Calculated properties

* WMoRh$_{2}$ in Pmmm, no. 47: PET-OMat-S (machine-learned potential) shear modulus (Hill average) 139.8 GPa, Young's modulus (Hill average) 357.9 GPa, Poisson's ratio (Hill average) 0.279, longitudinal speed of sound in a polycrystal 5.799 km/s, transverse speed of sound in a polycrystal 3.208 km/s, elastic Debye temperature 433.1 K